Compound; Symmetry; Case; Method; Calculated E_gap [eV]
ordered RuPSe0.5S0.5; #2; P-1-ordered, unlike-pair fraction 64%; M06-HF; 5.53
La4ScSbSe2; #10; in the unit cell of La4BiSbSe2; HISS; 0.00